* HfWAl$_6$ (P4/mmm): DFT-r2SCAN states at the Fermi level per eV per atom of its element (Hf 5d) 0.77, states at the Fermi level per eV per atom of its element (W 5d) 0.76, states at the Fermi level per eV per atom of its element (Al 3p) 0.12
* InSn2Bi (P4/mmm): r²SCAN+rVV10 states at the Fermi level per eV per atom of its element (In 5s) 0.12, states at the Fermi level per eV per atom of its element (In 5p) 0.17, states at the Fermi level per eV per atom of its element (Sn 5s) 0.050, states at the Fermi level per eV per atom of its element (Sn 5p) 0.34, states at the Fermi level per eV per atom of its element (Bi 6s) 0.022, states at the Fermi level per eV per atom of its element (Bi 6p) 0.43
* La$_2$Rh$_6$Sb (C2/m): DFT-r2SCAN states at the Fermi level per eV per atom of its element (La 5d) 0.25, states at the Fermi level per eV per atom of its element (La 4f) 0.055, states at the Fermi level per eV per atom of its element (Rh 4d) 1.12, states at the Fermi level per eV per atom of its element (Sb 5s) 0.032, states at the Fermi level per eV per atom of its element (Sb 5p) 0.19
* CaLaNi$_4$Sn$_2$ (P$\bar{6}$m2): DFT-r2SCAN states at the Fermi level per eV per atom of its element (Ca 3d) 0.24, states at the Fermi level per eV per atom of its element (La 5d) 0.62, states at the Fermi level per eV per atom of its element (La 4f) 0.056, states at the Fermi level per eV per atom of its element (Ni 3d) 0.59, states at the Fermi level per eV per atom of its element (Sn 5s) 0.022, states at the Fermi level per eV per atom of its element (Sn 5p) 0.53
* CuS (P6$_3$mc): DFT-r2SCAN states at the Fermi level per eV per atom of its element (Cu 3d) 0.60, states at the Fermi level per eV per atom of its element (S 3p) 0.87
* Zr$_3$SnN$_2$ (P6$_3$/mmc): DFT-r2SCAN states at the Fermi level per eV per atom of its element (Zr 4d) 0.42, states at the Fermi level per eV per atom of its element (Sn 5s) 0.051, states at the Fermi level per eV per atom of its element (Sn 5p) 0.18, states at the Fermi level per eV per atom of its element (N 2p) 0.079
* Sc$_3$OsC$_4$ (Immm): DFT-r2SCAN states at the Fermi level per eV per atom of its element (Sc 3d) 0.25, states at the Fermi level per eV per atom of its element (Os 5d) 0.57, states at the Fermi level per eV per atom of its element (C 2p) 0.21
* Ru$_2$Rh$_3$ (C2/m): DFT-r2SCAN states at the Fermi level per eV per atom of its element (Ru 4d) 1.16, states at the Fermi level per eV per atom of its element (Rh 4d) 0.92
* Zr$_6$SnN (R$\bar{3}$): DFT-r2SCAN states at the Fermi level per eV per atom of its element (Zr 4d) 0.60, states at the Fermi level per eV per atom of its element (Sn 5s) 0.004, states at the Fermi level per eV per atom of its element (Sn 5p) 0.069, states at the Fermi level per eV per atom of its element (N 2p) 0.057
* Ca$_2$NiCuP$_2$ (P$\bar{6}$m2): DFT-r2SCAN states at the Fermi level per eV per atom of its element (Ca 3d) 0.11, states at the Fermi level per eV per atom of its element (Ni 3d) 0.66, states at the Fermi level per eV per atom of its element (Cu 3d) 0.11, states at the Fermi level per eV per atom of its element (P 3p) 0.28
* Y$_5$Ga$_2$Bi$_2$ (Cmce): r²SCAN+rVV10 states at the Fermi level per eV per atom of its element (Y 4d) 0.42, states at the Fermi level per eV per atom of its element (Ga 4s) 0.004, states at the Fermi level per eV per atom of its element (Ga 4p) 0.047, states at the Fermi level per eV per atom of its element (Bi 6s) 0.003, states at the Fermi level per eV per atom of its element (Bi 6p) 0.023
* Mg6Rh (Cmcm): DFT-r2SCAN states at the Fermi level per eV per atom of its element (Rh 4d) 0.42